| Formula | System | Theory | Remark | Result |
|---|---|---|---|---|
| the reaction RhH(PF3)2* + H* → Rh(PF3)2* + H2* on Al/Rh-terminated RhAl(110) | - | RPBE//rev-vdW-DF2 | only an estimate, as no saddle converged | activation barrier with respect to the separately adsorbed reactants 0.30 eV |
| a-SiO2 terminated by OH at an areal density of 4.1 nm⁻² | band of the Si-O stretch of OH bonded to Si (mixed with the bend of OH bonded to Si; motion of the slab's own bonds; the highest in wavenumber of 3 such; one mode per cell) at the reacting site before the step O-H* + O-SiMe2(NMe2)* → (O)2SiMe2* + HNMe2 (earlier: SiMe2(NMe2)2 binds at O-H and loses NMe2 as HNMe2), 1.5 nm² cell | r2SCAN+rVV10 | such values missed their lab check in r2SCAN+rVV10; one small patch, and a learned potential made the glass | harmonic frequency ω 1046 cm^-1 |
| (110) CoF2 surface | reaction Co* + 2 F* + 2 Hhfac(g) → Co vacancy + Co(hfac)2(g) + 2 HF(g) at a top Co atom (originally bonded to 5 F), 1.25 nm² cell | rev-vdW-DF2//r2SCAN+rVV10 | r2SCAN+rVV10 missed its lab check on which materials etch; another spin state is close in energy; its electronic state is in doubt | ΔE_rxn per atom removed (overall reaction) 1.68 eV |
| gaseous TaHCl4 | name: tetrachlorohydridotantalum | binary-encounter-Bethe (BEB) theory on G0W0 levels//ωB97X-D3(BJ) | not checked against measurements | ⟨σ_ion v⟩ for Maxwellian electrons at kT_e = 2 eV 3e-16 m³/s; ⟨σ_ion v⟩ for Maxwellian electrons at kT_e = 3 eV 3.1e-15 m³/s; ⟨σ_ion v⟩ for Maxwellian electrons at kT_e = 5 eV 2.3e-14 m³/s; ⟨σ_ion v⟩ for Maxwellian electrons at kT_e = 10 eV 1.3e-13 m³/s |
| second transition state of Hf-O bond breaking during aqueous etching of HfO2 with HF (modeled by the Hf(OH)3-OHf(OH)3 cluster) | 6 further explicit waters, etchant at 1 mol/L, a path on which the metal first binds the new group; at this point: Hf-O breaks | ωB97M-V/SMD//B3LYP-D4 | - | WBI(Hf–O_leaving) 0.10; intrinsic atomic orbital partial charge on the central hafnium atom 1.76 e; IAO charge q(O) of the leaving atom -0.85 e |
| TiC(001)/P4mm-PbZr0.5Ti0.5O3(001)/TiC(001) capacitor under short-circuit boundary conditions | 17 cation planes thick, ending in (Zr,Ti)O2, ordered alloy, rock-salt TiC strained to fit the film, abrupt single-domain model | HSE06 band edges on the r2SCAN+rVV10 line-up | this method missed its lab check; the electrode is strained by up to 7.7%; carriers spilled into the film in r2SCAN+rVV10, so barriers and fields reflect a pinned band edge, not the interface | n-type Schottky barrier with polarisation pointing away from the interface 1.34 eV; electron injection barrier at the electrode to which the polarization points 0.07 eV; Φ_p (P pointing away from the interface) 2.21 eV; p-type SBH (polarization into the interface) 3.48 eV |
| a-InZnO (In:Zn = 1:5) | O atom (neighbours Zn at 1.94 Å (which has 4 O), Zn at 2.02 Å (4 O), In at 2.11 Å (5 O), In at 2.31 Å (5 O); 2.4 Å from the defect) at an O vacancy (charge +2; the missing O was bonded to 2 In and 2 Zn; nearest metals Zn at 2.3 Å, Zn at 2.4 Å, In at 2.4 Å, In at 2.7 Å and Zn at 2.9 Å) | r2SCAN with half a core hole | such values missed their lab check; a learned potential made the glass | chemical shift of the O K absorption edge onset vs. the same atom with the defect absent -0.08 eV; O K-edge XANES centroid shift (same atom, with defect minus without) -0.32 eV |
| a-GaZnO (Ga:Zn = 1:2) | O atom (neighbours Zn at 1.82 Å (which has 3 O), Zn at 1.93 Å (4 O), Zn at 1.95 Å (5 O); 3.61 Å from the defect) at an O vacancy (charge +2; the missing O was bonded to 2 Ga and 2 Zn; nearest metals Zn at 2.1 Å, Ga at 2.5 Å, Ga at 2.6 Å, Ga at 2.6 Å and Zn at 2.7 Å) | DFT (r2SCAN) | not checked against measurements; a learned potential made the glass; without the cell's charged background, about 0.2 eV higher per unit of positive charge; with the core hole its sign may differ | initial-state O 1s core-level shift (CLS) from the mean O binding energy in the defect-free film -0.73 eV; defect-induced initial-state shift in the O 1s binding energy of the same atom -0.38 eV |
| amorphous 2:1:3 indium-gallium-zinc oxide | In atom (bonded to 6 O; 3.15 Å from the defect) (the higher in coupling of 2 such) at interstitial H (charge -1; as a hydroxyl; nearest metals Zn at 2.5 Å, In at 2.7 Å, Zn at 2.7 Å, Zn at 2.8 Å and In at 3.1 Å) | DFT (r2SCAN) | such values missed their lab check, which had only other elements; a learned potential made the glass; metals trap two of the electrons, and in HSE06 such forms are almost never as stable as charge +1; includes a lasting rearrangement of the glass | ¹¹⁵In quadrupolar coupling constant C_Q 151 MHz; asymmetry parameter of the nuclear quadrupole interaction 0.53 |
| second transition state of Si-O bond breaking during aqueous etching of SiO2 with H3PO4 (modeled by the Si(OH)3-OSiH3 cluster) | 1 further explicit water, etchant at 1 mol/L, associative path; at this point: H transfer | B3LYP-D4/C-PCM | - | Si-O bond distance (bond to the leaving group) 1.838 Å; modulus of the imaginary frequency ω_i 360 cm^-1 |
| 2H-AlN | silicon–vacancy defect pair (Si_Al–V_N), charge +1, spin 1/2, about Cs symmetry, nucleus: N with 1 Si at 1.79 Å and 3 Al at 1.92 to 1.95 Å, 1.79 Å from the atom with the most spin, mean of 2 alike | r2SCAN on HSE06 geometries | in a test radical the isotropic part was over 25% off the all-electron value | isotropic ¹⁴N hfcc 15.5 MHz; ¹⁴N anisotropic hyperfine constant b (A∥ = a + 2b) 2.11 MHz |
| wurtzite-type GaN with zinc substituted on 8.33% and hafnium on 8.33% of the cation sites | (0001) film at 0% biaxial strain, one quasi-random Ga40Zn4Hf4N48 cell, uniform polarization reversal through the layered hexagonal structure | DFT (LDA) | the same calculation in r2SCAN+rVV10 missed its lab check; real films switch at far lower fields | intrinsic coercive field for forward switching, from the steepest slope of the energy path 37.3 MV/cm; theoretical intrinsic coercivity from the steepest slope of the polarization-reversal path, backward 36.9 MV/cm |